Compound  Space group  Case  Functional  Remark  Lowest Γ-point phonon frequency excluding acoustic modes (imaginary reported as negative) [1/cm]
orthorhombic Ba1 Ga5 Ru2  Immm, no. 71  -  SevenNet-l3i5 (machine-learned potential)  doubtful: it relaxed to a cell whose proportions differ from the given one's by over 8%  -55.11
HfTa2Cu3Zn6  Cmm2  -  PET-OMat-S (machine-learned potential)  -  68.70
Ge3Si  P21/m  -1% biaxial strain in the (001) plane  PBEsol  -  46.81
trigonal Al6 Cu1 Ni3  P3m1, no. 156  -  EAM (force field)  -  49.42